{"formula": "ZrLi2N2", "sg": "P-3m1, #164", "xc": "r2SCAN+rVV10", "density [g/cm³]": 4.40, "energy above competing phases [meV/atom]": -116, "cohesive energy [eV/atom]": 5.12}